With PET-MAD-S 1.6 (machine-learned potential), we obtain for intermetallic Ti₃Ru₂Ir [P4/mmm] a V/N of 14.7 Å^3/atom. With PBEsol+U+SOC, we obtain for α-UH₂O₄ (remark: doubtful) an effective mass of electrons of 7.57 m₀. Calculations on intermetallic PdCo₂Pt₅Ni₂ [P2/m] (uniaxial [100] strain of +2%) with LDA yield a magnetic moment per atom of 0.68 μB per atom. With HSE06, we obtain for intermetallic Ir₈AgAu [P2/m] a ΘD (elastic) of 352.9 K. With r²SCAN+D3(BJ), we obtain for CaS2 [Pna21] a ΘD (elastic) of 351.2 K. With GGA-PBEsol, we obtain for samarium gold oxide (SmAuO₃) [Pm-3m] (at the lattice parameters of SmCuO₃) a DOS within ~0.2 eV of EF of 1.621 states/eV per atom, a spin polarization near the Fermi level of 94.05 % and a maximum site-projected spin moment of 5.358 Bohr magnetons. With MACE-MPA-0 (machine-learned potential), we obtain for Al₃SiCP₂N [Pm] (Pm-ordered, unlike-pair fraction 46%) a V/N of 14.7 Å^3/atom. Calculations on ordered Y₂Hf₁.₅Ti₁.₅O₉ [Cm] with r²SCAN0 yield a calculated minimum direct band gap of 5.261 eV.